DFT results

compound, symmetry, case, functional, remark, total magnetic moment per atom [μB/atom], observed
tetragonal Pu₂Ni₂In (1 0 0) surface, "P4/mbm, #127", thickness t = 10.6 Å, DFT-PBEsol, not the ground state; doubtful, 2.10, -
tetragonal YCoSb₂ (1 0 0) surface, "P4/nmm, #129", thickness t = 8.5 Å, HSEsol, -, 0.42, -
monoclinic MoTlOI₄, "C2, #5", -, TASK, not the ground state, 0.14, -
CoCu7Al2, Pm, -, vdW-DF, -, 0.08, -
NbRhCoGa, F-43m, -, DFT-HSE06, -, 0.50, -
hexagonal UPdIn, "P6̄2m, #189", -, r2SCAN+SOC, -, 0.83, "saturation moment per atom = 0.05 μB (Fe2P type, polycrystal, 4.2 K, spontaneous moment)"
monoclinic Pt₅Ni₇, "C2/m, #12", -, HISS, -, 0.74, -
tetragonal DyCuOSe (1 0 1) surface, "P4/nmm, #129", thickness t = 3.5 Å, DFT-r2SCAN, not the ground state; doubtful: the cell isn't fully relaxed, 1.22, -
tetragonal MnGaGe (0 0 1) surface, "I4/mmm, #139", thickness t = 5.7 Å, rVV10+SOC, -, 0.65, -
NpOSe, P4/nmm, "(100) surface, 3.8 Å film", SOGGA, -, 1.00, -
monoclinic In₂MnZr₂S₆ (0 1 0) surface, "C2/m, #12", thickness t = 5.4 Å, DFT-HSE06, not the ground state, 0.45, -
orthorhombic La₃FeC₃ (0 1 0) surface, "Cmcm, #63", thickness t = 10.6 Å, DFT-PBEsol, -, 0.17, -
trigonal Co₂Ag (101̄0) surface, "P3̄m1, #164", thickness t = 6.8 Å, PBEsol+SOC, -, 1.17, -
tetragonal ZrMoO₄ (1 1 0) surface, "I4₁/amd, #141", thickness t = 5.3 Å, TM, -, 0.33, -
trigonal KCrOsO₆ (112̄0) surface, "P312, #149", thickness t = 7.6 Å, DFT (LDA), not the ground state, 0.11, -
tetragonal Fe₂PtAu, "P4/mmm, #123", -, rMS-RPBEl, -, 1.62, -
orthorhombic Nb₈Fe (0 0 1) surface, "Fmmm, #69", thickness t = 6.8 Å, DFT-HSE06, -, 0.15, -
orthorhombic CsUAgSe₃ (1 1 0) surface, "Cmcm, #63", thickness t = 4.0 Å, DFT-HSE06, -, 0.33, -
MnBiO4, Cmmm, "(010) surface, 10.1 Å film", DFT-HSE06, -, 0.44, -
CuC4N2H4Cl2, C2/m, "sheet, 2 layers", rVV10, -, 0.08, -
Mn2Rh3Sb, P-3m1, -, DFT-r2SCAN, -, 1.67, -
Co2GaGe, Fm-3m, "(110) surface, 6.1 Å film", DFT-HSE06, -, 0.68, -
rhombohedral RhCo₂NiAl₄ (101̄0) surface, "R3̄m, #166", thickness t = 5.9 Å, DFT (LDA), -, 0.00, -
rhombohedral Eu₂Ir₃Pt, "R3̄m, #166", -, mBEEF, -, 2.17, -